Calculated properties

Ag₃AsS₄ [Pmn2₁], (100) surface plane, film thickness 7.7 Å | r2SCAN+D3(BJ)-ATM | CBM depth below vacuum 4.14 eV
ordered In₀.₄Ga₀.₆P₀.₂Sb₀.₈ [R3m], (112̄0) surface plane, film thickness 6.5 Å | DFT (PBEsol) | CBM depth below vacuum 4.64 eV
CoPS [Pmn2₁], (110) surface plane, film thickness 13.3 Å | r2SCAN+rVV10 | CBM depth below vacuum 4.96 eV
SrYAgSSe₂ [Cmcm], (110) surface plane, film thickness 3.9 Å | r2SCAN+rVV10 | CBM depth below vacuum 3.47 eV
chalcopyrite ZnSiSb₂, (110) surface plane, film thickness 12.8 Å | DFT-LDA | CBM depth below vacuum 4.69 eV
SrVZnF₆ [P312], (112̄0) surface plane, film thickness 5.4 Å | vdW-DF-cx | CBM depth below vacuum 2.44 eV
ordered W₀.₅Mo₀.₅S₀.₅Se₁.₅ [Pm], two-dimensional structure, 2L | HSE06@PBE (remark: doubtful) | CBM depth below vacuum 3.97 eV
LuAgTe₂ [P4̄2₁m], (100) surface plane, film thickness 13.7 Å | SCAN+rVV10 | CBM depth below vacuum 4.47 eV
ordered Ba₀.₅Sr₀.₅Te [R3̄m], (112̄0) surface plane, film thickness 9.6 Å | r2SCAN+D3(BJ) | CBM depth below vacuum 2.31 eV
pyrite LiO₂, (001) surface plane, film thickness 9.6 Å | r2SCAN+D4 | CBM depth below vacuum 4.71 eV
RhTeBr [P2₁/m], two-dimensional structure, 4L | HSE12s | CBM depth below vacuum 5.34 eV
ScSe₂ [C2/m], (001) surface plane, film thickness 10.4 Å | HISS | CBM depth below vacuum 3.87 eV